First-principles data

Mg<sub>3</sub>Cd<sub>4</sub>S<sub>4</sub>Se<sub>3</sub> (P1, #1), P<sub>S</sub> center (next to 1 Cd and 3 Mg), 1 in 8 by WC => total spin moment per cell 1 μB, maximum site-projected spin moment 0.587 μB
CaHfO<sub>3</sub> (calcium hafnate) (R-3, #148), (11-20)-oriented surface, 5.5 Å film by AM05 => ionization potential (IP) 5.60 eV
HfNiAuAl (P-3m1) by GGA-PBEsol => DOS near E<sub>F</sub> (about ±0.4 eV) 0.449 states/eV per atom
Sc<sub>4</sub>Zr<sub>2</sub>Al<sub>2</sub>SiC (I4/mmm, #139) by r²SCAN => transverse acoustic velocity v<sub>T</sub> in polycrystalline form 4.093 km s⁻¹, Θ<sub>D</sub> (elastic) 489.2 K
FeIr<sub>3</sub> (P4/mmm, #123), W<sub>Fe</sub> center, 1 in 8 by HISS => DOS near E<sub>F</sub> (about ±0.4 eV) 0.569 states/eV per atom, spin polarization around the Fermi energy 4.29 %, total spin moment per cell 4.233 μB, maximum site-projected spin moment 3.782 μB
SrMgCu<sub>2</sub> (P6<sub>3</sub>/mmc, #194), Mg<sub>Cu</sub><sup>0</sup> center, 32-atom cell, from the pure elements by r2SCAN+SOC (remark: doubtful: it includes the strain energy of another functional's geometry) => energy of formation 0.49 eV
Mo<sub>5</sub>CuAl<sub>2</sub> (P-4m2, #115), v<sub>Mo</sub><sup>0</sup> center (next to 4 Al, 2 Cu and 8 Mo), 32-atom cell, from the pure elements by GGA-PBEsol => energy of formation 2.10 eV
VNi<sub>7</sub> (Amm2, #38) by HSE => DOS near E<sub>F</sub> (about ±0.4 eV) 0.784 states/eV per atom